{"compound": "MgTa3O8 (magnesium tantalum oxide)", "space_group": "Immm", "method": "r2SCAN", "density [g/cm³]": 8.37, "energy above competing phases [meV/atom]": 44, "cohesive energy [eV/atom]": 7.06, "states at Fermi level [per eV per atom]": 0.20}
{"compound": "Na8Pd4TeS7", "space_group": "Pm", "method": "rev-vdW-DF2", "volume [Å³ per atom]": 20.8}
{"compound": "InSbO4", "space_group": "Cmmm", "method": "HSE06", "calculated least direct gap [eV]": 2.56, "calculated band gap with spin-orbit coupling [eV]": 2.56}
{"compound": "PrCr2Si2C", "space_group": "P4/mmm", "method": "r2SCAN", "density [g/cm³]": 5.89, "energy above competing phases [meV/atom]": 32, "states at Fermi level [per eV per atom]": 0.42}
{"compound": "Y2Cu2O5 (yttrium copper oxide)", "space_group": "Pnma", "method": "r2SCAN+U", "free path beyond which half of the heat is carried at 300 K by the Boltzmann equation in r2SCAN+U [nm]": 76.4, "share of the heat-carrying phonons' scattering that is by four-phonon collisions at 300 K by the Boltzmann equation in r2SCAN+U [%]": 4.5}
{"compound": "MgGeTeO6", "space_group": "P312", "method": "HSE06", "calculated band gap [eV]": 4.70}
{"compound": "TlNbSe3", "space_group": "P21/c", "method": "r2SCAN+rVV10", "bulk modulus [GPa]": 35}
{"compound": "La2Co2Al", "space_group": "C2/c", "method": "r2SCAN", "largest atomic moment [μB]": 1.08, "magnetisation [T]": 0.00, "size of the spin polarisation at Fermi level [%]": 0.00, "lead of parallel spins over the best other order [meV per magnetic atom]": -10.4}